Simulation summary

- pristine surface of amorphous HfO₂: r²SCAN ΔSCF on r²SCAN+rVV10 geometries (remark: its lab check passed, but had no case like this; one small patch, and a learned potential made the glass; its calibration, in a metal, may not carry over) bulk-like Hf 4f7/2 binding energy at about 5 Å depth (vacuum-level reference, calibrated using one measured line) 21.77 eV
- silanol-terminated SiO₂ (α-cristobalite, (101) face) with 4.9 single ≡Si–OH sites per nm², Hf atom (bonded to 4 I, and to O of the surface) of intact adsorbed HfI4, surface coverage 0.61 nm⁻²: HSE06 ΔSCF on r²SCAN+rVV10 geometries (remark: its lab check passed, but had no case like this; its calibration, in a metal, may not carry over; less sure for a transition metal in a compound) Hf 4f7/2 XPS binding energy referred to the vacuum level of the surface before adsorption and calibrated to a single measured peak 22.78 eV